Calculated properties

| Crystal | Symmetry | System | Functional | Result |
|---|---|---|---|---|
| RbK2BiI6 | No. 146 | Cs replacing K (site 1 of 2), 1 in 8 | DFT-r2SCAN | lattice parameter a 8.867 Å; unit-cell parameter c 22.20 Å; mean dopant-site bond length (CN = 6) 3.915 Å; relative change in mean atomic volume 0.381 % |
| Ag2Al2Se3Te | No. 5 | S replacing Te, 1 in 4 | DFT-PBEsol | energy of substitution -0.9 eV |
| CaAgZn4 | No. 216 | Sr replacing Ca, 1 in 4 | r²SCAN+SOC | average DOS within approximately ±0.4 eV of the Fermi level 0.373 states/eV per atom |
| V7Mo2 | C2/m | (100) surface, 17.9 Å film | DFT-PBEsol | calculated E_gap 0.0 eV |